When tetragonal SrPt2Bi2 (space group P4/nmm, #129) is calculated with r²SCAN+rVV10, the R(450 nm) is 38 %, the R(550 nm) is 55 %, the R(633 nm) is 55 % and the R(650 nm) is 54 %. When monoclinic HgCd2Te3 (space group Cc, #9) is calculated with r²SCAN+rVV10, the Te 5p orbital occupancy per atom is 5.0 and the occupied Te 5p band center relative to the valence band maximum is -2.14 eV. When K3CeY3Te8 (space group R-3m) is calculated with r²SCAN+rVV10, the shortest Y–Te distance is 3.08 Å, the shortest Ce–Te distance is 3.10 Å and the shortest K–Te distance is 3.48 Å. We ran r²SCAN on BaPt2SnSb (space group P4/nmm) and found that its formation energy per atom is -0.89 eV atom⁻¹. We ran r²SCAN on orthorhombic Ba3Pd2Al9 (space group Immm, #71) and found that its principal EFG component V_zz at the Pd site is 3.92 ×10²¹ V/m², its (V_xx − V_yy)/V_zz at the Pd site is 0.10, its absolute value of the nuclear quadrupole coupling constant of palladium is 62.6 MHz and its highest ν_NQR(Pd) is 18.7 MHz. We ran r²SCAN on hexagonal Ta2AgAl3 (space group P6_3/mmc, #194) and found that its plasma frequency is 2.58 eV, its rms Fermi velocity ⟨v_F²⟩^(1/2) is 4.65 ×10⁵ m/s, its ρλ is 35.5 ×10⁻¹⁶ Ω m², its lowest plasma frequency ω_p is 1.98 eV, its maximum plasma frequency is 3.50 eV and its electrical resistivity times electron mean free path (ρ·λ) for transport along the best axis is 20.6 ×10⁻¹⁶ Ω m². We ran r²SCAN on tetragonal CoRh4Zn2Ge (space group P4/mmm, #123) and found that its orbital-resolved DOS at E_F for Co 3d (eV⁻¹ per Co atom) is 0.39, its orbital-resolved DOS at E_F for Rh 4d (eV⁻¹ per Rh atom) is 0.31, its orbital-resolved DOS at E_F for Zn 3d (eV⁻¹ per Zn atom) is 0.008, its orbital-resolved DOS at E_F for Ge 4s (eV⁻¹ per Ge atom) is 0.022 and its orbital-resolved DOS at E_F for Ge 4p (eV⁻¹ per Ge atom) is 0.092. We ran r²SCAN on Sc3Fe2Zn (space group P4/mmm) and found that its density of states at the Fermi level is 0.60 per eV per atom. When triclinic C10H13ClN4O3 (space group P-1, #2) is calculated with r²SCAN+rVV10 shifted to the HSE06 gap, the direct absorption onset at α = 1 μm⁻¹ is 4.91 eV, the calculated onset–gap separation (E_onset − E_gap) is 0.00 eV, the direct absorption onset at α = 10 μm⁻¹ is 4.93 eV, the direct absorption coefficient at 589 nm is 0.00 per μm and the limiting efficiency of a 0.5-micrometre-thick solar cell based on the direct absorption spectrum is 0.0 %. We ran r²SCAN on tetragonal ZrVP (space group P4/nmm, #129) and found that its plasma frequency is 3.66 eV, its rms Fermi velocity ⟨v_F²⟩^(1/2) is 3.56 ×10⁵ m/s, its ρλ is 14.0 ×10⁻¹⁶ Ω m², its lowest plasma frequency ω_p is 2.88 eV, its maximum plasma frequency is 3.99 eV and its electrical resistivity times electron mean free path (ρ·λ) for transport along the best axis is 12.0 ×10⁻¹⁶ Ω m². When Ba2SrSn2As4 (space group C2/m) is calculated with HSE, the calculated E_g^SOC is 0.00 eV. We ran r²SCAN on tetragonal Ti4NiSb2 (space group I4/mcm, #140) and found that its abs(m_spin) on Ti (SOC) is 0.50 μ_B. We ran r²SCAN shifted to the HSE06 gap on hexagonal La2Si3O9 (space group P6_3/m, #176) and found that its refractive index in the long-wavelength limit is 1.69, its electronic part of the relative permittivity (ε_el) is 2.84, its RI at 589 nm is 1.70, its optical birefringence (λ → ∞) is 0.001, its birefringence at 589 nm is 0.001 and its Abbe's number is 60. When tetragonal Ag3BeF5 (space group I4/mcm, #140) is calculated with r²SCAN shifted to the HSE06 gap, the refractive index in the long-wavelength limit is 1.71, the electronic part of the relative permittivity (ε_el) is 2.92, the RI at 589 nm is 1.74, the optical birefringence (λ → ∞) is 0.028, the birefringence at 589 nm is 0.034 and the direct absorption onset at α = 1 μm⁻¹ is 3.72 eV. When orthorhombic CsSr2PaS5 (space group Immm, #71) is calculated with r²SCAN+rVV10 shifted to the HSE06 gap, the n (E ∥ a, λ = 589 nm) is 2.36, the b-axis refractive index at 589 nm is 2.32 and the n (E ∥ c, λ = 589 nm) is 2.42. When LiAc2RuO6 (space group C2/m) is calculated with r²SCAN, the average Bader charge of Li is 0.90 e, the average Bader charge of Ac is 2.29 e, the average Bader charge of Ru is 2.05 e and the average Bader charge of O is -1.26 e.